FeCo2Ir (space group P4/mmm)
functional: r2SCAN
CIELAB lightness: 84
redness (a*): 0.00
CIELAB yellow-blue coordinate b*: 3
C*_ab: 3

K2 S6 U2 Zr1 (space group C2/m)
functional: r2SCAN+rVV10
spontaneous magnetization: 0.23 T
electron spin polarisation at ε_F: 100 %

Ca2 Ge3 Mg1 Pt4 (space group P-4m2)
functional: r2SCAN
real permittivity ε′ at 633 nm: -9.2
imaginary part of the dielectric constant at a wavelength of 633 nm: 12

O6 Pa1 Ta1 Tl2 (space group Fm-3m)
functional: r2SCAN
shortest Ta–O bond length: 2.00 Å
shortest Pa–O bond length: 2.20 Å
shortest Tl–O bond length: 2.98 Å